{"compound": "PdRhIr", "space_group": "P3̄m1, no. 164", "system": "(101̄0) slab, 7.0 Å slab", "method": "LDA", "calculated band gap [eV]": 0.00}
{"compound": "Tl₂HSBr", "system": "(100) thin film, with a thickness of about 12 Å, orientation given in the ordered crystal's own axes", "method": "mTASK", "ionization potential [eV]": 4.92}
{"compound": "CrV₃", "space_group": "Immm, no. 71", "system": "(010) slab, 4.1 Å slab", "method": "TM", "workfunction [eV]": 4.76}
{"compound": "GaCu₃Hf₂", "space_group": "Fmmm, no. 69", "system": "neutral antisite Ga on the Hf sublattice (Ga_Hf) (next to 10 Cu, 2 Ga and 2 Hf), supercell size: 36 atoms", "method": "LDA", "DOS near E_F (about ±0.4 eV) [states/eV per atom]": 0.644}
{"compound": "Sn₂AgNi₃Sb", "space_group": "Cm, no. 8", "method": "MACE-MPA-0 (machine-learned potential)", "softest optical mode frequency at q = 0 (negative if unstable) [cm-1]": 68.98}
{"compound": "Ti3Ga", "system": "(111) film, about 9 Å thick", "method": "WC", "DOS near E_F (about ±0.2 eV) [states/eV per atom]": 1.514}
{"compound": "MgCaF₄", "system": "(001) thin film, ~8 Å thick, indexed on the ordered crystal's axes, outermost F replaced by Cl", "method": "HSE06", "electron affinity [eV]": 1.79}
{"compound": "Rh₃Ti", "space_group": "Pm3̄m, no. 221", "system": "Ti-site Mo (Mo_Ti), on 1 of 8 sublattice sites", "method": "r2SCAN+SOC", "substitution energy [eV]": 1.32}
{"compound": "MgYNi4", "space_group": "F-43m", "system": "neutral Mg vacancy, 24-atom cell", "method": "PBEsol+DMFT", "highest long-lived on-site d-electron moment in the paramagnetic (PM) phase [μB]": 0.147, "max. d-shell μ_inst [μB]": 1.008}
{"compound": "Bi₂AgS₃F", "space_group": "P2₁/m, no. 11", "system": "(010) slab, 7.9 Å slab", "method": "HSEsol+SOC", "calculated minimum direct band gap [eV]": 1.740}
{"compound": "Ni₅Pd₂Co", "space_group": "Immm, no. 71", "system": "(001) slab, 7.5 Å slab", "method": "r²SCAN", "nearest-neighbor distance averaged over all atoms [Å]": 2.454, "slab thickness between the outermost nuclei [Å]": 6.867, "shortest nearest-neighbor distance [Å]": 2.428}
{"compound": "ZnSiO₃", "space_group": "R3m, no. 160", "system": "O-site N (N_O) (site 1 of 3), 8.33% N doping", "method": "r²SCAN", "net magnetic moment of the simulation cell (spin only) [μB]": 0.999, "largest atomic spin magnetic moment [μB]": 0.561}